Calculated properties

Ag-Zn compound Ag₃Zn₇ (space group C2/m) by DFT (r2SCAN) => average Bader volume of Ag 17.6 Å3, average Bader volume of Zn 13.8 Å3
Nb-Mo-Cr compound Nb₅Mo₄Cr (space group P4/mmm) by DFT (r2SCAN) => average Bader volume of Nb 15.3 Å3, average Bader volume of Mo 18.1 Å3, average Bader volume of Cr 14.6 Å3
C12H12N2O2S2Zn (space group Fdd2) by r2SCAN+rVV10 => average Bader volume of N 10.6 Å3, average Bader volume of H 6.0 Å3, average Bader volume of Zn 13.0 Å3, average Bader volume of C 9.7 Å3, average Bader volume of O 16.7 Å3, average Bader volume of S 28.0 Å3
Ca₂K₃SbO₆ (space group C2/m) by DFT (r2SCAN) => average Bader volume of K 18.2 Å3, average Bader volume of Ca 11.9 Å3, average Bader volume of Sb 9.6 Å3, average Bader volume of O 15.6 Å3
BaH₆F₈ (space group P6̄2c) by DFT (r2SCAN) => average Bader volume of Ba 23.1 Å3, average Bader volume of H 0.9 Å3, average Bader volume of F 16.3 Å3
Bi2ZnTiO6 (space group I4mm) by DFT (r2SCAN) => average Bader volume of Bi 18.9 Å3, average Bader volume of Zn 9.9 Å3, average Bader volume of Ti 7.2 Å3, average Bader volume of O 13.1 Å3
Ac₂GeTe (space group R3̄m) by r2SCAN+rVV10 => average Bader volume of Ac 28.5 Å3, average Bader volume of Ge 41.5 Å3, average Bader volume of Te 47.4 Å3
Rh₃InC (rhodium indium carbide) (space group Pm3̄m) by DFT (r2SCAN) => average Bader volume of Rh 15.2 Å3, average Bader volume of In 15.1 Å3, average Bader volume of C 7.2 Å3
TcCs₅O₄F₂ (space group Amm2) by r2SCAN+rVV10 => average Bader volume of Cs 35.0 Å3, average Bader volume of Tc 13.9 Å3, average Bader volume of O 18.6 Å3, average Bader volume of F 17.7 Å3
Na₃Ag₃CuCl₈ (sodium silver copper chloride) (space group C2/m) by r2SCAN+U => average Bader volume of Na 9.2 Å3, average Bader volume of Ag 19.9 Å3, average Bader volume of Cu 11.1 Å3, average Bader volume of Cl 29.4 Å3
Fr2NaAlH6 (space group Fm-3m) by DFT (r2SCAN) => average Bader volume of Fr 37.5 Å3, average Bader volume of Na 11.0 Å3, average Bader volume of Al 5.0 Å3, average Bader volume of H 12.8 Å3
KH₃Se₂O₆ (space group P2₁/c) by r2SCAN+rVV10 => average Bader volume of K 18.9 Å3, average Bader volume of H 1.4 Å3, average Bader volume of Se 15.2 Å3, average Bader volume of O 16.3 Å3
PdIr₃Se₈ (palladium iridium selenide) (space group C2/m) by r2SCAN+rVV10 => average Bader volume of Pd 15.8 Å3, average Bader volume of Ir 17.3 Å3, average Bader volume of Se 21.4 Å3
C₂₀H₃₂Cl₉In₃P₄ (space group P1) by r2SCAN+rVV10 => average Bader volume of In 15.6 Å3, average Bader volume of C 12.4 Å3, average Bader volume of P 12.0 Å3, average Bader volume of H 6.6 Å3, average Bader volume of Cl 34.3 Å3
UTeS (space group Pnma) by DFT (r2SCAN) => average Bader volume of U 20.2 Å3, average Bader volume of Te 32.3 Å3, average Bader volume of S 22.5 Å3
Yb2FeAl3 (space group R-3m) by DFT (r2SCAN) => average Bader volume of Yb 16.8 Å3, average Bader volume of Fe 21.3 Å3, average Bader volume of Al 19.8 Å3
La4CNCl2 (space group P2/m) by DFT (r2SCAN) => average Bader volume of La 23.2 Å3, average Bader volume of C 18.9 Å3, average Bader volume of N 15.9 Å3, average Bader volume of Cl 27.4 Å3
Ca3InGa (space group Cmcm) by DFT (r2SCAN) => average Bader volume of Ca 18.0 Å3, average Bader volume of In 49.5 Å3, average Bader volume of Ga 45.0 Å3
ordered YTe₀.₅Se₀.₃₇₅S₀.₁₂₅ (space group R3̄m) by r2SCAN+rVV10 => average Bader volume of Y 16.6 Å3, average Bader volume of Te 39.8 Å3, average Bader volume of Se 31.5 Å3, average Bader volume of S 28.3 Å3
Ag₃SbS₄ (space group Pmn2₁) by DFT (r2SCAN) => average Bader volume of Ag 22.5 Å3, average Bader volume of Sb 19.6 Å3, average Bader volume of S 26.7 Å3
SnSe₂ (tin selenide) (space group R3̄m) by r2SCAN+rVV10 => average Bader volume of Sn 16.6 Å3, average Bader volume of Se 31.9 Å3
Ca2NiPt3Ga4 (space group P-4m2) by DFT (r2SCAN) => average Bader volume of Ca 13.5 Å3, average Bader volume of Ni 15.8 Å3, average Bader volume of Pt 26.4 Å3, average Bader volume of Ga 15.0 Å3
MgTiO₄B (space group P2₁/c) by r2SCAN+U => average Bader volume of Mg 4.7 Å3, average Bader volume of Ti 8.3 Å3, average Bader volume of B 1.5 Å3, average Bader volume of O 13.7 Å3
K₂Li₂USe₄ (potassium lithium uranium selenide) (space group C2/m) by r2SCAN+rVV10 => average Bader volume of K 22.1 Å3, average Bader volume of Li 3.6 Å3, average Bader volume of U 20.9 Å3, average Bader volume of Se 40.1 Å3